{"compound": "C3Sn3Si2", "space_group": "Cm", "method": "HSE06 hybrid DFT", "calculated energy gap [eV]": 0.8}